Relaxed structures from a DFT study of one Sc atom on free-standing pristine monolayer GaSe

They can include metastable forms and reference structures, such as a clean host or a free molecule. Learned potentials proposed many of the starting structures, and made any amorphous part.

A slab (Ga32ScSe32, net moment 1 μB), relaxed in r2SCAN+rVV10:
65
Lattice="15.0029 0 0 -7.5014 12.9929 0 0 0 19" pbc="T T F"
Se 3.64 10.744 6.533
Se 7.61 10.742 6.533
Se 3.741 4.278 6.742
Se 7.506 4.279 6.74
Se 1.829 7.523 6.708
Se 5.624 7.518 6.69
Se 9.42 7.523 6.707
Se 5.623 1.072 6.798
Se 13.125 1.056 6.757
Se -1.877 7.547 6.754
Se -3.746 10.826 6.78
Se -0.007 10.826 6.779
Se 1.811 1.088 6.907
Se 9.435 1.089 6.906
Se -0.026 4.248 6.906
Se 11.275 4.248 6.904
Ga 5.625 11.701 7.587
Ga 3.73 8.633 7.793
Ga 7.519 8.632 7.794
Ga 1.894 5.387 7.917
Ga 5.624 5.363 7.882
Ga 9.354 5.387 7.914
Ga -3.746 8.638 7.903
Ga -0.007 8.638 7.904
Ga -5.666 11.853 7.911
Ga -1.877 11.905 7.948
Ga 1.912 11.854 7.91
Ga 3.75 2.152 7.975
Ga 7.496 2.154 7.974
Ga -1.877 5.422 7.997
Ga -0.104 2.085 8.106
Ga 11.351 2.086 8.104
Ga 5.634 12.083 9.945
Ga 7.469 8.645 10.235
Ga 3.781 8.652 10.234
Ga 5.623 5.354 10.317
Ga 1.927 5.462 10.33
Ga 9.319 5.463 10.327
Ga -3.755 8.669 10.337
Ga 0.002 8.67 10.337
Ga 3.743 2.156 10.406
Ga 7.503 2.158 10.405
Ga -1.876 5.473 10.419
Ga -5.641 11.9 10.358
Ga -1.875 11.919 10.374
Ga 1.888 11.904 10.358
Ga -0.113 2.177 10.586
Ga 11.352 2.186 10.584
Se 5.623 7.554 11.407
Se 3.755 4.336 11.53
Se 7.492 4.337 11.529
Se 0.077 4.463 11.525
Se 11.168 4.467 11.525
Se -1.876 7.642 11.543
Se 1.92 7.63 11.459
Se 9.331 7.627 11.46
Se -3.759 10.832 11.504
Se 0.009 10.833 11.505
Se 3.76 10.778 11.482
Se 7.499 10.766 11.486
Se 1.846 1.048 11.56
Se 5.624 1.077 11.56
Se 9.399 1.052 11.56
Se 13.118 1.911 12.3
Sc 5.634 12.359 12.467

A slab (Ga32ScSe32, net moment 1 μB), relaxed in r2SCAN+rVV10:
65
Lattice="15.0029 0 0 -7.5014 12.9929 0 0 0 19" pbc="T T F"
Se 1.821 1.053 6.329
Se 5.637 1.061 6.309
Se 13.087 1.085 6.339
Se 3.736 4.354 6.31
Se 3.687 10.792 6.318
Se 7.48 10.794 6.341
Se 9.346 1.076 6.387
Se -0.023 4.321 6.384
Se 7.481 4.321 6.411
Se 11.227 4.33 6.387
Se -1.899 7.567 6.376
Se 1.848 7.562 6.381
Se 5.605 7.559 6.389
Se 9.36 7.562 6.389
Se -3.771 10.814 6.382
Se -0.03 10.814 6.381
Ga 3.738 2.16 7.437
Ga 5.571 11.882 7.435
Ga -0.034 2.139 7.491
Ga 11.221 2.153 7.527
Ga -1.899 5.407 7.539
Ga 1.878 5.389 7.526
Ga -3.769 8.647 7.539
Ga -0.023 8.65 7.534
Ga 3.73 8.647 7.52
Ga 7.474 8.646 7.529
Ga -5.666 11.896 7.489
Ga -1.898 11.926 7.525
Ga 1.851 11.902 7.519
Ga 7.442 2.159 7.566
Ga 5.59 5.367 7.567
Ga 9.355 5.403 7.559
Ga 4.479 2.588 9.681
Ga 0.023 2.171 9.921
Ga -5.608 11.929 9.92
Ga 5.544 11.865 9.866
Ga 7.485 2.167 9.996
Ga 11.2 2.181 9.968
Ga -1.89 5.41 9.97
Ga 1.889 5.39 9.963
Ga 5.617 5.4 9.996
Ga 9.365 5.408 9.991
Ga 3.732 8.642 9.954
Ga 7.487 8.61 9.97
Ga -3.761 8.654 9.97
Ga -0.016 8.654 9.962
Ga -1.89 11.935 9.962
Ga 1.848 11.906 9.954
Se 1.988 1.149 10.973
Se 13.16 1.019 11.095
Se 9.395 1.059 11.146
Se -0.012 4.306 11.113
Se 11.247 4.324 11.143
Se -1.89 7.572 11.133
Se 1.855 7.563 11.112
Se 5.613 7.608 11.147
Se 9.369 7.58 11.143
Se -3.778 10.832 11.113
Se -0.025 10.82 11.112
Se 3.715 10.809 11.109
Se 7.462 10.89 11.092
Se 5.655 1.05 11.196
Se 7.505 4.334 11.159
Se 3.736 4.374 11.198
Sc 0.29 0.163 12.691

A slab (Ga32ScSe32, net moment 1 μB), relaxed in r2SCAN+rVV10:
65
Lattice="15.0029 0 0 -7.5014 12.9929 0 0 0 19" pbc="T T F"
Se 1.899 1.069 6.233
Se 5.634 1.078 6.245
Se 9.366 1.078 6.244
Se 13.101 1.068 6.233
Se 3.756 4.337 6.222
Se 11.243 4.336 6.221
Se -0.003 4.359 6.234
Se -1.877 7.59 6.244
Se 1.874 7.589 6.244
Se -3.744 10.823 6.246
Se -0.002 10.828 6.246
Se 3.74 10.822 6.245
Se 7.5 10.821 6.223
Se 7.499 4.33 6.251
Se 5.624 7.581 6.252
Se 9.376 7.58 6.252
Ga -0.002 2.165 7.283
Ga 3.766 2.181 7.399
Ga 7.5 2.165 7.409
Ga 11.234 2.18 7.399
Ga -1.899 5.422 7.399
Ga 1.893 5.421 7.398
Ga 5.62 5.412 7.405
Ga 9.379 5.411 7.403
Ga -3.752 8.662 7.409
Ga -0.002 8.666 7.402
Ga 3.749 8.663 7.409
Ga 7.5 8.669 7.405
Ga -5.631 11.891 7.4
Ga -1.874 11.909 7.404
Ga 1.87 11.909 7.404
Ga 5.627 11.889 7.399
Ga -0.002 2.164 9.693
Ga 3.772 2.191 9.841
Ga 7.501 2.166 9.84
Ga 11.23 2.191 9.841
Ga -1.912 5.421 9.841
Ga 1.909 5.421 9.84
Ga 5.621 5.412 9.84
Ga 9.379 5.411 9.838
Ga -3.753 8.662 9.84
Ga -0.001 8.659 9.834
Ga 3.75 8.662 9.84
Ga 7.5 8.664 9.839
Ga -5.641 11.878 9.842
Ga -1.88 11.912 9.835
Ga 1.877 11.912 9.836
Ga 5.637 11.878 9.841
Se 1.82 1.114 11.003
Se 5.624 1.085 10.999
Se 9.377 1.085 10.999
Se 13.182 1.114 11.005
Se -0.001 4.271 10.999
Se 3.758 4.336 11.03
Se 7.5 4.332 10.993
Se 11.241 4.337 11.03
Se -1.878 7.578 10.999
Se 1.875 7.577 10.999
Se 5.625 7.578 10.994
Se 9.375 7.578 10.992
Se -3.755 10.828 10.999
Se -0.002 10.827 10.994
Se 3.752 10.828 10.999
Se 7.5 10.815 11.029
Sc 0.002 2.168 12.779

A slab (Ga32ScSe32, net moment 1 μB), relaxed in r2SCAN+rVV10:
65
Lattice="15.0029 0 0 -7.5014 12.9929 0 0 0 19" pbc="T T F"
Se 7.634 4.246 6.295
Se 5.632 7.647 6.29
Se 13.12 1.021 6.42
Se 11.328 4.285 6.429
Se 9.39 1.036 6.488
Se 3.806 4.364 6.456
Se -1.868 7.58 6.465
Se 9.4 7.569 6.457
Se -3.748 10.836 6.5
Se -0.026 10.828 6.522
Se 3.733 10.789 6.482
Se 7.507 10.814 6.464
Se 1.936 1.071 6.614
Se 5.597 1.138 6.595
Se 0.093 4.333 6.617
Se 1.852 7.509 6.599
Ga 5.819 5.478 7.439
Ga 9.415 5.364 7.546
Ga -0.029 2.1 7.579
Ga 11.276 2.125 7.605
Ga 7.542 2.185 7.646
Ga -1.861 5.417 7.606
Ga 3.79 8.611 7.61
Ga 7.47 8.62 7.574
Ga -3.744 8.661 7.631
Ga 5.621 11.864 7.623
Ga -0.026 8.663 7.674
Ga -5.64 11.858 7.674
Ga -1.896 11.947 7.68
Ga 1.877 11.877 7.659
Ga 3.747 2.28 7.843
Ga 2.038 5.354 7.786
Ga 5.815 5.109 9.817
Ga -0.1 1.98 9.973
Ga 11.26 2.109 10.044
Ga 9.417 5.375 9.984
Ga -2.038 5.481 10.021
Ga 3.76 8.529 10.042
Ga 7.387 8.477 10.009
Ga 7.61 2.152 10.094
Ga 4.432 3.058 10.078
Ga -3.77 8.674 10.066
Ga -0.063 8.682 10.097
Ga -5.724 11.685 10.098
Ga 1.869 11.841 10.087
Ga 5.587 11.8 10.065
Ga -1.937 12.01 10.106
Ga 1.962 5.343 10.279
Se 1.808 0.943 11.062
Se -0.139 4.251 11.082
Se 5.558 7.263 11.115
Se 9.442 1.011 11.244
Se 13.084 0.987 11.243
Se 5.661 1.21 11.237
Se 7.659 4.32 11.229
Se 11.25 4.282 11.211
Se 9.356 7.535 11.151
Se 1.814 7.594 11.246
Se 7.396 10.627 11.234
Se 3.736 10.7 11.219
Se -0.06 10.856 11.248
Se -1.924 7.57 11.266
Se -3.773 10.817 11.274
Se 3.342 4.303 12.029
Sc 1.357 2.836 12.71

A slab (Ga32ScSe32, net moment 1 μB), relaxed in r2SCAN+rVV10:
65
Lattice="15.0029 0 0 -7.5014 12.9929 0 0 0 19" pbc="T T F"
Se 1.881 1.269 6.743
Se -3.585 10.74 6.741
Se 5.663 1.105 6.986
Se 11.217 4.311 7.045
Se -0.028 4.352 7.001
Se 3.759 4.424 6.953
Se -1.871 7.545 7.001
Se 0.083 10.789 6.955
Se 13.075 1.005 7.098
Se 9.374 1.058 7.059
Se 7.478 4.343 7.058
Se 1.887 7.587 7.068
Se 9.284 7.575 7.097
Se 5.642 7.614 7.198
Se 3.787 10.825 7.198
Se 7.469 10.81 7.373
Ga -5.386 12.048 7.708
Ga -0.009 2.16 8.099
Ga 3.765 2.209 8.09
Ga -3.76 8.659 8.098
Ga -1.832 11.903 8.092
Ga 7.506 2.169 8.196
Ga 11.217 2.16 8.231
Ga -1.901 5.4 8.187
Ga 1.876 5.4 8.176
Ga 5.587 5.388 8.238
Ga 9.354 5.388 8.231
Ga -0.012 8.671 8.177
Ga 1.833 11.89 8.239
Ga 3.719 8.644 8.311
Ga 7.508 8.583 8.447
Ga 5.559 11.956 8.448
Ga -4.238 12.712 9.704
Sc 8.345 11.316 10.092
Ga -0.055 2.119 10.526
Ga 3.746 2.182 10.535
Ga -3.819 8.64 10.525
Ga -1.863 11.897 10.537
Ga 7.495 2.162 10.626
Ga -1.922 5.387 10.615
Ga 1.834 5.37 10.615
Ga -0.058 8.648 10.615
Ga 11.2 2.147 10.663
Ga 5.538 5.325 10.671
Ga 9.334 5.379 10.662
Ga 3.673 8.618 10.734
Ga 1.755 11.88 10.672
Ga 7.422 8.572 10.917
Ga 5.508 11.888 10.917
Se 1.769 0.861 11.481
Se -3.995 10.848 11.483
Se 5.611 1.074 11.728
Se -0.047 4.274 11.733
Se -1.949 7.568 11.732
Se 9.33 1.061 11.816
Se 13.091 1.141 11.846
Se 3.654 4.276 11.844
Se 7.458 4.302 11.815
Se 11.215 4.31 11.805
Se 1.776 7.521 11.809
Se 9.408 7.52 11.845
Se -0.094 10.771 11.845
Se 5.508 7.445 11.893
Se 3.576 10.793 11.894
Se 7.168 10.635 12.259

A slab (Ga32ScSe32, net moment 1 μB), relaxed in r2SCAN+rVV10:
65
Lattice="15.0029 0 0 -7.5014 12.9929 0 0 0 19" pbc="T T F"
Se 13.126 1.412 6.943
Se 3.523 10.693 7.069
Se 7.726 10.693 7.07
Se 1.901 1.06 7.248
Se 5.625 1.065 7.237
Se 9.349 1.06 7.248
Se 3.753 4.333 7.234
Se 7.497 4.333 7.234
Se 0.031 4.369 7.208
Se 11.219 4.37 7.207
Se -1.877 7.561 7.244
Se 5.625 7.577 7.249
Se -3.704 10.806 7.217
Se -0.049 10.805 7.216
Se 1.859 7.544 7.256
Se 9.391 7.545 7.257
Sc 5.625 12.002 7.776
Ga 0.009 2.179 8.333
Ga 11.241 2.18 8.334
Ga 3.771 2.173 8.393
Ga 7.479 2.173 8.393
Ga -1.877 5.389 8.377
Ga 1.876 5.399 8.414
Ga 5.625 5.405 8.401
Ga 9.374 5.399 8.413
Ga 3.727 8.638 8.39
Ga 7.522 8.639 8.39
Ga -3.739 8.658 8.399
Ga -0.014 8.658 8.398
Ga -5.58 11.886 8.403
Ga -1.876 11.888 8.401
Ga 1.827 11.886 8.402
Ga 4.364 12.273 10.196
Ga 6.886 12.272 10.197
Ga 0.004 2.149 10.764
Ga 3.778 2.185 10.823
Ga 7.47 2.185 10.822
Ga 11.245 2.15 10.764
Ga -1.877 5.361 10.812
Ga 1.873 5.387 10.839
Ga 5.625 5.435 10.834
Ga 9.376 5.387 10.839
Ga -3.733 8.63 10.835
Ga -0.021 8.63 10.834
Ga 3.718 8.686 10.824
Ga 7.532 8.686 10.825
Ga -1.877 11.894 10.834
Ga -5.46 11.852 10.861
Ga 1.707 11.851 10.86
Se 13.125 0.991 11.89
Se 1.902 1.079 11.938
Se 9.347 1.078 11.936
Se 5.625 1.075 11.991
Se -0.002 4.29 11.982
Se 3.763 4.338 12.001
Se 7.487 4.338 12.001
Se 11.251 4.29 11.983
Se -1.877 7.515 11.983
Se 1.866 7.556 11.981
Se 5.625 7.622 11.958
Se 9.384 7.555 11.982
Se 3.624 10.812 12.02
Se 7.627 10.811 12.021
Se -3.662 10.771 12.057
Se -0.091 10.771 12.056

A slab (Ga32ScSe32, net moment 1 μB), relaxed in r2SCAN+rVV10:
65
Lattice="15.0029 0 0 -7.5014 12.9929 0 0 0 19" pbc="T T F"
Se 13.545 0.959 5.819
Se 2.099 0.979 7.423
Ga -0.199 1.837 7.611
Se -0.033 4.29 7.591
Se 3.588 10.713 7.619
Se 7.563 10.77 7.612
Se 3.771 4.294 7.707
Se 1.837 7.463 7.725
Se 5.638 7.519 7.652
Se 9.386 7.493 7.734
Se -3.718 10.752 7.712
Se -0.03 10.776 7.693
Se 5.705 1.044 7.763
Se 7.538 4.272 7.758
Se -1.89 7.462 7.762
Sc 5.543 12.451 7.751
Se 9.553 1.066 7.933
Se 11.278 4.136 7.946
Ga 3.746 2.12 8.83
Ga 3.753 8.58 8.798
Ga 7.482 8.646 8.819
Ga -5.617 11.918 8.757
Ga -1.837 5.297 8.948
Ga 1.84 5.273 8.859
Ga 5.642 5.381 8.867
Ga -3.755 8.598 8.882
Ga -0.019 8.606 8.862
Ga -1.87 11.846 8.882
Ga 1.831 11.817 8.899
Ga 7.547 2.137 8.956
Ga 9.382 5.362 8.955
Ga 11.364 2.07 9.27
Ga 13.736 1.155 9.785
Ga 3.762 8.65 11.219
Ga 7.457 8.68 11.246
Ga -5.659 11.951 11.208
Ga 3.668 2.142 11.269
Ga 1.835 5.348 11.297
Ga 5.617 5.404 11.3
Ga -3.784 8.645 11.305
Ga -0.027 8.645 11.293
Ga -1.89 11.874 11.308
Ga 1.821 11.862 11.325
Ga 7.461 2.151 11.379
Ga -1.859 5.385 11.389
Ga 9.337 5.421 11.38
Ga 5.646 12.234 11.38
Ga -0.262 2.104 11.764
Ga 11.248 2.128 11.792
Se 3.807 10.852 12.317
Se 7.465 10.878 12.348
Se 5.543 1.06 12.447
Se 3.735 4.303 12.433
Se 1.883 7.56 12.39
Se 5.604 7.584 12.431
Se -3.811 10.832 12.411
Se 1.839 1.055 12.502
Se 7.459 4.325 12.521
Se -1.898 7.581 12.476
Se 9.315 7.62 12.47
Se -0.031 10.779 12.502
Se 9.242 0.99 12.598
Se -0.004 4.366 12.627
Se 11.222 4.425 12.614
Se 12.955 1.052 13.181

A slab (Ga32ScSe32, net moment 1 μB), relaxed in r2SCAN+rVV10:
65
Lattice="15.0029 0 0 -7.5014 12.9929 0 0 0 19" pbc="T T F"
Se 3.691 10.992 5.818
Se 9.389 1.246 6.4
Se 1.843 7.564 6.373
Se -0.097 10.806 6.385
Se 5.609 1.121 6.477
Se 11.278 4.382 6.496
Se -1.889 7.597 6.522
Se 5.631 7.624 6.499
Se -3.817 10.859 6.528
Se 1.86 1.098 6.567
Se 0.02 4.333 6.608
Se 3.767 4.357 6.565
Se 7.479 4.413 6.551
Se 9.342 7.629 6.588
Se 7.44 10.833 6.649
Se 13.134 1.02 6.682
Ga 3.672 8.92 7.235
Ga 1.904 11.932 7.207
Ga 7.492 2.207 7.619
Ga 0.032 8.661 7.61
Ga 5.355 11.728 7.619
Ga -1.902 11.94 7.618
Ga 3.754 2.177 7.698
Ga 11.266 2.236 7.672
Ga -1.874 5.446 7.705
Ga 9.4 5.444 7.69
Ga 1.911 5.479 7.701
Ga 5.605 5.495 7.73
Ga -3.754 8.698 7.694
Ga 0.016 2.161 7.778
Ga 7.449 8.67 7.791
Ga -5.664 11.938 7.752
Ga 3.991 10.263 9.216
Ga 2.013 11.858 9.726
Ga 7.549 2.139 10.041
Ga -1.828 11.931 10.044
Ga 3.788 2.166 10.131
Ga 11.31 2.25 10.098
Ga 9.434 5.441 10.116
Ga -1.837 5.458 10.135
Ga 1.98 5.513 10.139
Ga -3.698 8.697 10.117
Ga 0.12 8.686 10.051
Ga 0.073 2.204 10.2
Ga 5.663 5.439 10.169
Ga 7.498 8.652 10.242
Ga -5.622 11.934 10.18
Se 9.48 0.936 11.062
Se 0.181 10.902 11.052
Se 5.696 1.079 11.242
Se 7.575 4.281 11.235
Se -1.781 7.65 11.237
Sc 5.116 11.709 11.248
Se 1.933 1.102 11.346
Se 3.792 4.331 11.291
Se 0.081 4.422 11.273
Se 11.282 4.383 11.305
Se 9.458 7.588 11.286
Se -3.672 10.862 11.265
Se 13.145 1.279 11.376
Se 1.894 7.628 11.406
Ga 3.936 8.998 11.39
Se 7.583 10.803 11.389
Se 5.828 7.436 11.575
Se 4.07 10.525 13.182

A slab (Ga32ScSe32, net moment 1 μB), relaxed in r2SCAN+rVV10:
65
Lattice="15.0029 0 0 -7.5014 12.9929 0 0 0 19" pbc="T T F"
Se 7.826 10.64 6.741
Se 9.487 7.449 7.108
Se -3.583 10.796 7.108
Se 1.904 1.145 7.157
Se 5.664 1.065 7.184
Se 3.779 4.314 7.196
Se 7.536 4.306 7.184
Se 11.341 4.279 7.158
Se -1.783 7.525 7.192
Se 5.587 7.523 7.157
Se 0.088 10.776 7.158
Se 9.382 1.079 7.27
Se 0.038 4.279 7.269
Se 1.939 7.571 7.268
Se 13.227 0.865 7.517
Se 3.988 10.85 7.517
Ga 7.573 8.577 8.082
Ga -5.516 11.891 8.082
Ga 3.794 2.151 8.338
Ga 9.456 5.328 8.329
Ga 5.66 5.382 8.338
Ga -3.68 8.621 8.267
Ga -1.762 11.884 8.328
Ga 7.498 2.167 8.373
Ga -1.843 5.375 8.387
Ga 1.914 5.391 8.387
Ga 0.05 8.652 8.386
Ga 0.046 2.124 8.476
Ga 11.248 2.182 8.465
Ga 3.809 8.643 8.475
Ga 1.858 11.905 8.465
Sc 6.648 11.321 8.906
Ga 4.232 12.714 9.296
Ga 7.485 8.591 10.552
Ga -5.574 11.959 10.551
Ga -3.727 8.648 10.69
Ga 3.777 2.163 10.77
Ga 7.487 2.173 10.803
Ga -1.885 5.405 10.826
Ga 1.892 5.404 10.815
Ga 5.64 5.391 10.77
Ga 9.405 5.392 10.762
Ga 0.003 8.674 10.825
Ga -1.843 11.895 10.762
Ga -0.001 2.166 10.903
Ga 11.227 2.215 10.91
Ga 3.75 8.662 10.902
Ga 1.82 11.906 10.91
Ga 5.377 12.054 11.295
Se 7.522 10.815 11.632
Se 9.35 7.618 11.8
Se -3.798 10.83 11.8
Se 1.918 1.008 11.901
Se 5.62 1.062 11.942
Se 7.515 4.345 11.943
Se -1.897 7.591 11.935
Se 5.711 7.578 11.901
Se 9.331 1.109 12.014
Se 3.777 4.315 11.956
Se 0.019 4.356 12.002
Se 11.234 4.43 12.048
Se 1.863 7.549 12.001
Se -0.095 10.792 12.048
Se 13.111 1.276 12.259
Se 3.576 10.744 12.258

A slab (Ga32ScSe32, net moment 1 μB), relaxed in r2SCAN+rVV10:
65
Lattice="15.0029 0 0 -7.5014 12.9929 0 0 0 19" pbc="T T F"
Se 1.872 1.411 6.944
Se -3.526 10.693 7.071
Se 7.273 10.693 7.071
Se 5.65 1.061 7.246
Se 9.374 1.065 7.236
Se 13.098 1.059 7.247
Se 7.501 4.333 7.234
Se 11.246 4.333 7.234
Se -0.035 4.368 7.209
Se 3.78 4.37 7.208
Se 1.872 7.56 7.244
Se 9.374 7.577 7.249
Se 0.044 10.805 7.217
Se 3.699 10.804 7.215
Se -1.863 7.543 7.257
Se 5.607 7.544 7.256
Sc -5.627 12.002 7.777
Ga -0.014 2.177 8.335
Ga 3.759 2.18 8.333
Ga 7.52 2.173 8.393
Ga 11.228 2.172 8.393
Ga -1.88 5.398 8.414
Ga 1.872 5.389 8.377
Ga 5.625 5.399 8.414
Ga 9.374 5.405 8.401
Ga -3.731 8.638 8.391
Ga 7.475 8.638 8.39
Ga 0.01 8.657 8.398
Ga 3.735 8.657 8.398
Ga -1.831 11.888 8.404
Ga 1.872 11.888 8.4
Ga 5.573 11.885 8.402
Ga -6.894 12.272 10.191
Ga -4.373 12.272 10.203
Ga -0.007 2.149 10.765
Ga 3.756 2.15 10.763
Ga 7.529 2.186 10.822
Ga 11.221 2.184 10.822
Ga -1.878 5.387 10.839
Ga 1.874 5.361 10.812
Ga 5.622 5.387 10.839
Ga 9.374 5.434 10.834
Ga 0.016 8.629 10.834
Ga 3.729 8.63 10.835
Ga -3.723 8.687 10.826
Ga 7.467 8.685 10.824
Ga 1.873 11.893 10.833
Ga -1.714 11.852 10.861
Ga 5.456 11.851 10.86
Se 1.876 0.989 11.89
Se 5.653 1.079 11.937
Se 13.097 1.077 11.937
Se 9.374 1.075 11.99
Se -0.002 4.289 11.982
Se 3.748 4.289 11.983
Se 7.512 4.338 12.001
Se 11.236 4.337 12.001
Se 1.872 7.515 11.984
Se -1.87 7.556 11.981
Se 5.614 7.555 11.982
Se 9.374 7.622 11.959
Se -3.629 10.812 12.024
Se 7.373 10.811 12.019
Se 0.086 10.771 12.054
Se 3.658 10.771 12.056

A slab (Ga32ScSe32, net moment 1 μB), relaxed in r2SCAN+rVV10:
65
Lattice="15.0029 0 0 -7.5014 12.9929 0 0 0 19" pbc="T T F"
Sc -5.24 11.691 6.533
Se -3.041 10.41 6.7
Se 5.581 1.077 7.44
Se 7.495 4.334 7.44
Se 9.36 7.616 7.441
Se 1.822 1.107 7.521
Se 9.383 1.086 7.47
Se 0.018 4.269 7.539
Se 3.749 4.322 7.495
Se 11.252 4.321 7.47
Se -1.801 7.441 7.474
Se 1.928 7.549 7.457
Se 5.634 7.585 7.495
Se 0.152 10.831 7.474
Se 3.815 10.843 7.54
Se 7.456 10.86 7.516
Se 13.104 1.095 7.591
Ga -3.684 8.742 8.416
Ga -1.922 11.809 8.413
Ga 3.736 2.16 8.643
Ga 7.49 2.165 8.594
Ga 5.632 5.41 8.626
Ga 9.371 5.42 8.595
Ga 0.049 8.633 8.58
Ga 7.5 8.677 8.641
Ga 11.199 2.194 8.682
Ga -1.862 5.341 8.671
Ga 1.878 5.408 8.662
Ga 3.758 8.662 8.662
Ga 1.942 11.932 8.67
Ga -0.033 2.148 8.764
Ga 5.63 11.944 8.766
Ga -5.477 11.827 9.054
Ga -3.772 8.79 10.895
Ga -1.999 11.862 10.894
Ga 7.489 2.173 11.025
Ga 9.363 5.418 11.026
Ga 0.005 8.658 11.002
Ga 3.682 2.163 11.091
Ga 11.207 2.19 11.117
Ga -1.91 5.409 11.085
Ga 1.856 5.431 11.096
Ga 5.62 5.417 11.051
Ga 3.725 8.669 11.095
Ga 7.47 8.725 11.089
Ga 1.861 11.942 11.083
Ga -0.018 2.198 11.205
Ga 5.59 11.909 11.207
Ga -5.807 12.016 11.412
Se 5.598 1.026 12.094
Se -1.937 7.642 12.094
Se 9.41 7.629 12.093
Se -0.086 10.848 12.093
Se 3.751 4.339 12.222
Se 7.489 4.336 12.202
Se 1.845 7.596 12.244
Se 5.62 7.576 12.22
Se -3.776 10.84 12.244
Se 9.325 1.103 12.258
Se 13.072 1.114 12.311
Se -0.028 4.398 12.292
Se 11.209 4.363 12.258
Se 3.678 10.817 12.292
Se 1.855 1.222 12.466
Se 7.374 10.776 12.467

A slab (Ga32ScSe32, net moment 1 μB), relaxed in r2SCAN+rVV10:
65
Lattice="15.0029 0 0 -7.5014 12.9929 0 0 0 19" pbc="T T F"
Se 7.326 10.604 6.688
Se 3.624 10.803 7.068
Se 9.317 1.088 7.228
Se 7.449 4.279 7.243
Se 11.245 4.293 7.218
Se -0.023 4.394 7.219
Se 5.542 7.475 7.154
Se 9.393 7.514 7.203
Se -1.894 7.58 7.23
Se 1.83 7.56 7.226
Se -3.769 10.785 7.158
Se 3.677 4.252 7.308
Se -0.085 10.845 7.296
Se 13.149 1.046 7.383
Se 5.515 1.053 7.367
Se 1.74 1.005 7.671
Ga 7.429 8.652 8.178
Ga 5.658 11.63 8.155
Ga 3.729 8.674 8.305
Ga -5.867 11.394 8.304
Ga 7.447 2.137 8.442
Ga 11.197 2.14 8.405
Ga -1.923 5.429 8.39
Ga 1.858 5.432 8.44
Ga 5.573 5.368 8.4
Ga 9.349 5.359 8.372
Ga -3.771 8.663 8.371
Ga -0.024 8.661 8.399
Ga 1.853 11.91 8.359
Ga -0.114 2.383 8.51
Ga -1.997 11.87 8.491
Ga 3.7 2.151 8.6
Sc 0.498 0.063 10.101
Ga 7.524 8.761 10.624
Ga 5.706 11.692 10.63
Ga 3.795 8.712 10.737
Ga 11.241 2.187 10.823
Ga 5.628 5.445 10.827
Ga 9.364 5.389 10.8
Ga -1.917 5.484 10.824
Ga -3.737 8.659 10.82
Ga 0.02 8.68 10.825
Ga 1.942 11.951 10.785
Ga 7.466 2.155 10.877
Ga 1.903 5.503 10.882
Ga -4.957 11.829 10.914
Ga -1.831 11.873 10.941
Ga 3.7 2.244 11.014
Ga -0.097 2.587 11.024
Se 13.166 1.097 11.87
Se 9.332 7.592 11.86
Se 5.685 7.658 11.867
Se 7.662 10.835 11.88
Se 3.847 10.873 11.912
Se 9.383 1.088 12
Se 7.489 4.339 11.993
Se 11.245 4.349 11.987
Se -1.878 7.611 11.98
Se 1.935 7.677 11.974
Se 0.119 10.839 11.988
Se 5.599 1.066 12.079
Se 3.77 4.452 12.08
Se 1.721 1.409 12.163
Se -0.041 4.644 12.152
Se -3.474 10.617 12.312

A slab (Ga32ScSe32, net moment 1 μB), relaxed in r2SCAN+rVV10:
65
Lattice="15.0029 0 0 -7.5014 12.9929 0 0 0 19" pbc="T T F"
Se 5.623 1.107 6.348
Se 9.365 1.107 6.35
Se 1.871 1.151 6.264
Se 13.116 1.151 6.264
Se -3.723 10.805 6.271
Se -0.007 10.838 6.349
Se 3.708 10.806 6.271
Se 7.494 10.804 6.348
Se -0.008 4.378 6.367
Se 3.763 4.387 6.369
Se 7.495 4.365 6.366
Se 11.225 4.387 6.372
Se -1.895 7.596 6.356
Se 1.88 7.596 6.355
Se 5.714 7.668 6.617
Se 9.274 7.668 6.619
Ga -5.593 11.947 7.367
Ga 5.577 11.948 7.369
Ga -0.008 2.188 7.453
Ga 3.733 2.194 7.462
Ga 7.494 2.199 7.514
Ga 11.256 2.194 7.464
Ga -1.892 5.45 7.529
Ga 1.877 5.449 7.528
Ga -0.008 8.669 7.509
Ga -1.899 11.913 7.481
Ga 1.885 11.913 7.481
Ga 5.642 5.422 7.582
Ga 9.347 5.422 7.585
Ga -3.732 8.701 7.562
Ga 3.717 8.7 7.56
Ga 7.494 8.863 7.924
Ga -5.767 11.805 9.769
Ga 5.76 11.801 9.77
Ga -0.008 2.233 9.89
Ga 3.802 2.192 9.901
Ga 7.495 2.183 9.949
Ga 11.188 2.192 9.903
Ga -0.008 8.661 9.943
Ga -1.926 11.893 9.911
Ga 1.913 11.893 9.912
Ga -1.896 5.447 9.962
Ga 1.881 5.446 9.961
Ga 5.628 5.394 9.998
Ga 9.36 5.396 10.001
Ga -3.744 8.674 9.988
Ga 3.728 8.674 9.986
Ga 7.493 8.932 10.498
Se 1.848 1.096 11.062
Se 5.612 1.069 11.082
Se 9.376 1.069 11.083
Se 13.141 1.097 11.064
Se 3.723 4.301 11.124
Se 11.265 4.302 11.126
Se -0.007 4.351 11.096
Se -1.864 7.598 11.14
Se 1.849 7.597 11.139
Se -0.007 10.845 11.06
Se -3.836 10.872 11.068
Se 3.823 10.872 11.067
Se 7.494 4.306 11.173
Se 5.534 7.523 11.164
Se 9.453 7.525 11.166
Sc 7.495 12.218 11.827
Se 7.491 9.952 12.736
